First-principles data

| Crystal | Symmetry | System | Functional | Result | experimental value |
|---|---|---|---|---|---|
| CaSn₂Bi₂ | Cmcm | (001) face, 6.9 Å thin film | r2SCAN | density of states within about 0.2 eV of the Fermi level 0.528 states/eV per atom | - |
| 1T-PtSe2 | P-3m1 | - | rVV10 | density of states within about 0.4 eV of the Fermi level 0.295 states/eV per atom | - |
| Pd₂AsSe | P2₁/c | - | PBEsol | bulk modulus 110 GPa | - |
| B2 CoFe | Pm-3m | Sb substituting for Fe, 1 in 16 | PBEsol | substitution energy 0.60 eV | - |
| Li2SrGeS4 | I-42m | (100) surface, 9.8 Å film | r2SCAN | theoretical smallest direct gap 2.802 eV | bulk Li2SrGeS4 (tetragonal, I-42m): band gap = 3.75 eV |
| Mg₅Zn₄ | I4/mmm | (100) face, 8.7 Å thin film | HSE06 | work function 3.44 eV | - |
| Bi2Se3 | C2/m | - | HSE06+D3 | lattice constant a 7.159 Å; lattice constant b 4.135 Å; lattice constant c 10.14 Å; density 7.459 g/cm³; mean distance to the nearest neighbour 2.885 Å; mean distance from Bi to its 6 nearest neighbours 2.954 Å | Bi2Se3 (paraguanajuatite, R-3m): density = 7.68 g/cm³ (single crystal) |
| RhAl₃ | P6₃/mmc | - | r2SCAN+D3(BJ) | energy of formation -0.69 eV per atom | - |